Computed values

H monomer on Rh(100); r2SCAN+rVV10 (remark: not checked against measurements; the program warned about an electronic state); adsorption energy from the free atom (negative if bound) -2.974 eV